DFT results

* hexagonal YFI2 (P63/mmc, no. 194): PET-MAD-S 1.6+D3(BJ) (machine-learned potential) bulk modulus 29 GPa
* rhombohedral Zr5C (R-3m, no. 166): DFT (r2SCAN) bulk modulus 102 GPa
* cubic SrCaAuP (F-43m, no. 216): N12 bulk modulus 52 GPa
* monoclinic ordered Ag2TiSe0.5S0.5Te2 (Cm, no. 8): DFT-PBEsol bulk modulus 34 GPa
* rhombohedral CaScSeS (R3m, no. 160): hybrid DFT (HSE06) bulk modulus 75 GPa
* L12 Ni3Pd: DFT (LDA) bulk modulus 240 GPa
* BaSr2CaTe4 (P2/m): rev-vdW-DF2 bulk modulus 37 GPa
* rhombohedral Sr2Sc (R-3m, no. 166): PET-MAD-S 1.6 (machine-learned potential) bulk modulus 17 GPa
* cubic K2TiNbO6 (Fm-3m, no. 225): PET-OMAD-S (machine-learned potential) bulk modulus 164 GPa
* orthorhombic Na2PbBr4 (Cmmm, no. 65): MACE-MPA-0 (machine-learned potential) bulk modulus 12 GPa
* SrLiZn (P4/nmm): hybrid DFT (HSE06) (remark: doubtful: it relaxed to a cell whose proportions differ from the given one's by over 8%) bulk modulus 21 GPa
* hexagonal HfPdNiAl (P63mc, no. 186): DFT-PBEsol bulk modulus 168 GPa
* monoclinic ordered Mg0.25Cd0.75Te0.25S0.5Se0.25 (Pm, no. 6): PET-MAD-S 1.6 (machine-learned potential) bulk modulus 50 GPa
* tetragonal TaV5Rh2 (P-4m2, no. 115): MACE-MPA-0 (machine-learned potential) bulk modulus 203 GPa
* orthorhombic Ti3VCN (Imm2, no. 44): DFT-PBEsol bulk modulus 189 GPa
* SrAuCuGe2 (I-4m2): DFT (LDA) bulk modulus 91 GPa
* monoclinic YScAl2N4 (P2/m, no. 10): DFT-PBEsol bulk modulus 214 GPa
* hexagonal Ti3W3Ge2Si (P-62m, no. 189): hybrid DFT (HSE06) bulk modulus 204 GPa
* cubic HfPdZn2 (F-43m, no. 216): PET-OMat-S (machine-learned potential) bulk modulus 126 GPa
* Mg2V2O7 (C2/m): DFT-PBEsol bulk modulus 112 GPa
* orthorhombic V5Ga (Cmmm, no. 65): DFT-PBEsol bulk modulus 186 GPa
* monoclinic Zn2Pb2Bi3As (C2, no. 5): PET-OMAD-S (machine-learned potential) bulk modulus 38 GPa
* MgCuN (P42/mmc): MACE-MPA-0 (machine-learned potential) bulk modulus 109 GPa
* trigonal NbV3CN3 (P3m1, no. 156): PET-OMat-S (machine-learned potential) bulk modulus 324 GPa
* Ga2AlBAs4 (I-42m): PET-OMAD-S (machine-learned potential) bulk modulus 77 GPa
* monoclinic Ce3Tl3Se2STe3 (Cm, no. 8): PET-OMat-S (machine-learned potential) bulk modulus 29 GPa
* orthorhombic Ga2AlPAs2 (Imm2, no. 44): DFT (r2SCAN) bulk modulus 79 GPa
* V2Ru (P4/mmm): GAM bulk modulus 220 GPa
* tetragonal AlGaTe5 (I-4, no. 82): DFT-PBEsol bulk modulus 22 GPa
* orthorhombic ordered MnAl1.5In0.5 (Fmmm, no. 69): hybrid DFT (HSE06) (remark: doubtful) bulk modulus 58 GPa
* Si3CSn2 (Imm2): DFT-PBEsol bulk modulus 85 GPa
* orthorhombic MnFeCo2Ni8 (Fmm2, no. 42): DFT-PBEsol bulk modulus 212 GPa